Formula & Symmetry & System & Method & Remark & Result \\
\hline
HfZrO$_{4}$ (hafnium zirconium oxide) & Pc, monoclinic & vacant Hf site next to Si replacing Hf, an ordered alloy & hybrid DFT (HSE06) & Si_Hf–v_Hf(+1) can rearrange into a lower defect; the host may rearrange around Si_Hf–v_Hf(+1); a lower state of Si_Hf–v_Hf(+1) may be missing; v_Hf(0) can rearrange into a lower defect; the host may rearrange around v_Hf(0); v_Hf can rearrange into a lower defect & binding energy E$_{b}$ (positive means attraction) for (Si$_{\mathrm{Hf}}$-Vac$_{\mathrm{Hf}}$)[+1] from Si$_{\mathrm{Hf}}$[+1] + Vac$_{\mathrm{Hf}}$[0] 1.03 eV \\
Ca$_{2}$PO$_{3}$N & Pnma, orthorhombic & (0 0 1)-oriented surface, outermost layer Ca, subsurface 2 O & DFT (r2SCAN) & - & surface energy γ 1.05 J/m2 \\
InGa7N8 & Cm & In vacancy & hybrid DFT (HSE06) & - & (0/-1) level relative to the valence band maximum 1.57 eV; (0/-1) level's depth below the conduction band minimum 1.12 eV; (-1/-2) level relative to the valence band maximum 1.94 eV; (-1/-2) level's depth below the conduction band minimum 0.75 eV; (-2/-3) level relative to the valence band maximum 2.47 eV; (-2/-3) level's depth below the conduction band minimum 0.22 eV \\
LaCuMgS$_{3}$ (lanthanum copper magnesium sulfide) & P2$_{1}$/m, monoclinic & (0 0 1)-oriented surface, outermost layer S, subsurface MgS, from the bulk band edges & DFT (r2SCAN) & - & E$_{vac}$ − E$_{VBM}$ 5.09 eV \\
ZnTiF$_{6}$ (zinc titanium fluoride) & R$\bar{3}$, rhombohedral & Ta replacing Ti & hybrid DFT (HSE06) & further charges may be stable & (+1/0) level relative to the valence band maximum 5.67 eV; (+1/0) level's depth below the conduction band minimum 0.87 eV \\
α-As$_{2}$Te$_{3}$ & - & (1 0 0)-oriented surface, outermost layer Te, subsurface As, from the bulk band edges & r2SCAN+rVV10 & - & EA 4.30 eV \\
BaNiO3-type BaTiSe$_{3}$ & - & (21$\bar{3}$0)-oriented surface, outermost layer half a layer of Se, subsurface Se (out of BaSe), Ba (out of BaSe), half a layer of Se and 2 Ti & r2SCAN+rVV10 & - & work function 4.82 eV \\
SrNi2F6 & P-31m & (10-10) surface, ending in SrF2 over Ni, from the bulk band edges & r2SCAN+U & - & EA 1.04 eV \\
HfZr$_{4}$TiSi$_{4}$ (hafnium zirconium titanium silicide) & P4/m, tetragonal & (2 0 1)-oriented surface, outermost layer 2 Si, subsurface 2 Zr & DFT (r2SCAN) & - & atom-projected moment m of the Ti atoms closest to the surface 1.18 μB \\
alpha-Ge$_{3}$N$_{4}$ & - & P replacing N, site 6c at 0.0 0.68 0.04, in equilibrium with the phases into which the crystal would decompose & r2SCAN with HSE06 band edges & further charges may be stable & defect formation energy at mid-gap 2.91 eV \\
Hf2PTe2 & R-3m & - & r2SCAN+rVV10 & - & exfoliation energy 22.4 meV/Å^2; exfoliation energy 56 meV atom⁻¹; single-layer electronic density of states at the Fermi energy 0.28 per eV per atom; single-layer work function Φ 5.02 eV; geometric thickness of one layer (without vdW radii) 6.54 Å \\
m-HfO$_{2}$ & - & Sc replacing Hf next to S replacing O & DFT (r2SCAN) & the host may rearrange around S_O–Sc_Hf(+7); S_O–Sc_Hf(+7) may not be converged; S_O–Sc_Hf(+5) may not be converged; a level of S_O–Sc_Hf may be missing & (+7/+5) level relative to the valence band maximum -0.21 eV \\
Bi$_{2}$MgO$_{4}$ (bismuth magnesium oxide) & C2/m, monoclinic & Al replacing Mg & hybrid DFT (HSE06) & - & (+1/0) level relative to the valence band maximum 3.22 eV; (+1/0) level's depth below the conduction band minimum 0.01 eV \\
BiTeO$_{4}$ & C2, monoclinic & Cl replacing O, site 4c at 0.1 0.3 0.36 & r2SCAN with HSE06 band edges & - & photoluminescence linewidth at 300 K for recombination of a valence-band hole with the defect in charge state -1 0.63 eV \\
TiOCl & Pmmn, orthorhombic & - & r2SCAN+U+rVV10 & - & geometric thickness of one layer (without vdW radii) 5.35 Å; interlayer spacing in the crystal 7.97 Å; shortest interlayer contact 3.66 Å \\
BaC$_{2}$O$_{2}$N$_{2}$ & R$\bar{3}$c, rhombohedral & (10$\bar{1}$10)-oriented surface, outermost layer O, subsurface N & DFT (r2SCAN) & - & offset of occupied surface levels above the VB edge 0.46 eV; half the trace of the surface stress tensor (tensile positive) 0.0 N/m \\